| compound | functional | remark | free energy of adsorption with harmonic vibrational contributions at 200 °C and 10 Pa [eV] | free energy of adsorption with harmonic vibrational contributions at 300 °C and 10 Pa [eV] | free energy of adsorption with harmonic vibrational contributions at 400 °C and 10 Pa [eV] |
|---|---|---|---|---|---|
| CH2CHCCH adsorbed on Si/Ti-terminated C54-TiSi2(131) (axes a < b < c) | rev-vdW-DF2 | this method missed its lab check on binding energies | -2.10 | -1.80 | -1.50 |
| PH3 on Al-terminated Ni2Al3(10-11) | optB88-vdW//rev-vdW-DF2 | the same calculation in rev-vdW-DF2 missed its lab check on binding energies | 0.37 | 0.58 | 0.79 |